[hybrid DFT (HSE06)] Cs2CaZn2Se3S (Cm): E_form = -1.35 eV/atom
[DFT (LDA)] Ag3AlGa2O6 (C2/m) (remark: doubtful: it includes the strain energy of another functional's geometry): E_form = -1.66 eV/atom
[hybrid DFT (HSE06)] Zn3Ge (Pm-3m): E_form = 0.15 eV/atom
[DFT (LDA)] HfScNi4Si4 (Cmmm): E_form = -0.86 eV/atom
[r²SCAN+SOC] Zr2InN (R-3m): E_form = -1.19 eV/atom
[MACE-MPA-0 (machine-learned potential)] TiNb3Si8 (Cm): E_form = -0.49 eV/atom
[r²SCAN+SOC] GeS2 (P2_1): E_form = -0.31 eV/atom; vs measured: GeS2 (phase not stated): formation enthalpy -125.4 kJ/mol (298 K)
[DFT-PBEsol] InAlO3 (P2_1/m): E_form = -2.35 eV/atom
[rSCAN] Sc3Ru2Cd (P4/mmm) (remark: doubtful: it includes the strain energy of another functional's geometry): E_form = -0.58 eV/atom
[MS-B86bl] Ga2B5N6P (R3m): E_form = -0.36 eV/atom
[DFT (r2SCAN)] ordered Ba0.25Sr0.75HAs (Imm2): E_form = -0.81 eV/atom
[vdW-DF2] CsVSSe2 (P-1): E_form = -1.06 eV/atom
[DFT (r2SCAN)] AlB5Sb5As (Pm): E_form = 0.23 eV/atom
[hybrid DFT (HSE06)] Cd3AsClI2 (Pm): E_form = -0.69 eV/atom
[BEEF-vdW] Y2Sc2As3S (Cmmm): E_form = -1.56 eV/atom
[DFT (LDA)] KAg2PTe4 (I-42m) (remark: doubtful: it includes the strain energy of another functional's geometry): E_form = -0.10 eV/atom
[RPA@r²SCAN] MnHfN2 (P3m1): E_form = -0.88 eV/atom
[PET-OMat-S (machine-learned potential)] ordered MgS0.5Te0.5 (I-42d): E_form = -1.13 eV/atom
[DFT (LDA)] CuAl4InO8 (R3m): E_form = -2.63 eV/atom
[DFT (r2SCAN)] ZrV3P2 (I4mm): E_form = -0.95 eV/atom
[PET-MAD-S 1.6 (machine-learned potential)] Rb3AuC4N4 (R3c): E_form = -0.26 eV/atom
[DFT (r2SCAN)] AgAsS (Pnma): E_form = -0.14 eV/atom
[DFT (r2SCAN)] Nb4GaGeC2 (P-6m2): E_form = -0.62 eV/atom
[DFT-PBEsol] BaSrSi (F-43m): E_form = -0.32 eV/atom